Computed values

monoclinic BiY$_{2}$SbS$_{6}$ (Pm) by PET-OMAD-S (machine-learned potential) → bulk modulus 61 GPa
tetragonal Ga$_{2}$CuAuSe$_{4}$ (I$\bar{4}$) by GGA-PBEsol → bulk modulus 69 GPa
monoclinic Ba$_{2}$SrBr$_{5}$Cl (Cm) by PET-OMAD-S (machine-learned potential) → bulk modulus 29 GPa
rhombohedral InAuPtLa (R3m) by SevenNet-l3i5 (machine-learned potential) → bulk modulus 73 GPa
tetragonal Ba$_{2}$HFCl$_{2}$ (P$\bar{4}$m2) by optB88-vdW → bulk modulus 45 GPa
triclinic Bi$_{3}$SbO$_{8}$ (P$\bar{1}$) by GGA-PBEsol → bulk modulus 85 GPa
ZrCrAu8 (P4/m) by GGA-PBEsol → bulk modulus 168 GPa
Sr3CaH8 (I4/mmm) by SevenNet-0 (machine-learned potential) → bulk modulus 35 GPa
B4As3P (P-43m) by GGA-PBEsol → bulk modulus 148 GPa
monoclinic ordered CuGaS$_{0.5}$Se$_{1.5}$ (C2) by r²SCAN → bulk modulus 73 GPa
Cd3ZnSe3Te (Cm) by GGA-PBEsol → bulk modulus 50 GPa
tetragonal Ag$_{2}$BaTe$_{2}$ (I4/mmm) by r²SCAN → bulk modulus 43 GPa